crystal & case & theory & remark & initial-state ⟨E$_{B}$(defect) − E$_{B}$(no defect)⟩ for the O 1s level of the same atoms [eV] \\
\hline
amorphous InGaZnO4 of low density (4.75 g/cm³) & 6 non-hydroxyl O atoms (those within 4 Å of the defect) at interstitial H (charge +1; as a hydroxyl; nearest metals Zn at 2.6 Å, Zn at 2.6 Å and In at 3.1 Å) & DFT (r2SCAN) & not checked against measurements; a learned potential made the glass; without the cell's charged background, about 0.2 eV higher per unit of positive charge & 0.20 \\